First-principles data

compound  symmetry  theory  high-frequency dielectric constant (HSE06)
CsHfF5  Cm  HSE06, on the structure from r2SCAN  2.26